- unsupported (111) nanosheet comprising 3 cationic layers of orthorhombic Pca21-Hf0.5Zr0.5O2, P ∥ c, alternating Hf/Zr planes, unpassivated: one-shot HSE06 on r2SCAN+rVV10 orbitals and geometries (remark: not checked against measurements; the k-mesh can miss a band edge) ionisation potential at the positive polar surface 7.08 eV, IP (P⁻ surface) 7.96 eV, P+ surface electron affinity 2.09 eV, P− surface electron affinity 2.96 eV, calculated E_gap (counting any surface states) 5.0 eV
- interstitial O in amorphous Ga-Zn oxide (Ga:Zn = 1:5), mean over sites: HSE06 (relaxed in HSE06) (remark: a learned potential made the glass; not checked against measurements, and a related check on crystals missed) charge-state transition level (0/−) under the CBM 0.79 eV, charge-state transition level (−/2−) under the CBM 1.51 eV, charge-state transition level (0/2−) referenced to the VBM 1.40 eV, charge-state transition level (0/−) referenced to the VBM 1.76 eV, charge-state transition level (−/2−) referenced to the VBM 1.04 eV
- Al2Y [#227], monocrystalline, zero surface specularity, mean over crystallographic orientations: r2SCAN + spin-orbit coupling + a Boltzmann size-effect model (remark: not checked against measurements; its bulk resistivity comes from a calculation that missed its lab check) resistivity at 295 K for a film thickness of 5 nm 46.6 μΩ-cm, resistivity at 295 K for a film thickness of 10 nm 37.4 μΩ-cm, resistivity at 295 K for a film thickness of 20 nm 32.6 μΩ-cm, resistivity at 295 K for a film thickness of 50 nm 29.8 μΩ-cm
- an O vacancy with added H near the interface of amorphous HfO2 on amorphous InGa3Zn2O8, 0.7 Å into the amorphous InGa3Zn2O8 from interface 1: TASK (remark: one site in one model; one charge is only metastable; the passivant doesn't stay bonded at the defect; its depth differs with its charge; the same calculation in HSE06 missed its lab check) (+3/+2) charge transition level above the VBM of amorphous InGa3Zn2O8 3.73 eV